Simulation summary

DFT-r2SCAN gives intermetallic Pd3Cu3Zn2 (space group Pmmm, #47) a computed band gap of 0.00 eV.